Simulation summary

At the r²SCAN+SOC level, a neutral Ag vacancy (4-fold site) in Ba2Ag6As5 in I4/mmm (26-atom cell, from the pure elements) (remark: doubtful: it includes the strain energy of another functional's geometry) shows a formation enthalpy of 0.16 eV.
At the HSE06 hybrid DFT level, tetragonal TaRh in P4/nmm (remark: doubtful: it includes the strain energy of another functional's geometry) shows a formation enthalpy of -0.57 eV/atom.
According to r²SCAN+rVV10, a neutral gold-site vacancy in orthorhombic Na4AuCoO5 in Cmcm (44 atoms per supercell) has a net magnetic moment of the simulation cell (spin only) of 17 Bohr magnetons and a maximum spin magnetic moment on a single atom of 2.796 Bohr magnetons.
At the HISS level, the (10-11) surface plane of rhombohedral Nb4Rh in R-3m (11.4 Å thick film) shows an electronic density of states near the Fermi level (within about 0.2 eV) of 0.730 states/eV per atom.
According to r2SCAN meta-GGA, monoclinic In2TaNbO8 in P2 has an effective mass of electrons of 1.25 m0.
At the r2SCAN meta-GGA level, a neutral Mn vacancy in NbMnCoGa in F-43m (32-atom cell) (remark: doubtful: the average over energy may be far from the value at the Fermi level itself, and can even change the other way) shows an electronic density of states near the Fermi level (within about 0.4 eV) of 0.464 states/eV per atom.
At the PET-MAD-S 1.6 (machine-learned potential) level, Cu substituting for Zn (site 2 of 3) in Ba2Au3Zn4Sn in C222 (1 in 12) shows a substitutional energy of 0.61 eV.
According to DFT (PBEsol), SrCaTa2N2O4 in Pm has an effective mass of electrons of 0.67 m0.
According to HSE06 hybrid DFT, monoclinic Ge4SSe3 in P21/m (remark: doubtful: it includes the strain energy of another functional's geometry) has a formation enthalpy of -0.19 eV/atom.
At the r²SCAN+rVV10 level, the (110) surface plane of cubic NiAlGe in F-43m (5.9 Å thick film) shows an electronic density of states near the Fermi level (within about 0.2 eV) of 0.391 states/eV per atom.
At the HSE06 hybrid DFT level, niobium at the tantalum position in trigonal Hf2Ta2CN3 in P-3m1 (1 out of 8) shows an electronic density of states near the Fermi level (within about 0.4 eV) of 0.248 states/eV per atom.
At the EV93 level, Lu substituting for Y in Y3Sc2Sb3 in P63/mcm (1 in 12) shows an electronic density of states near the Fermi level (within about 0.4 eV) of 0.797 states/eV per atom.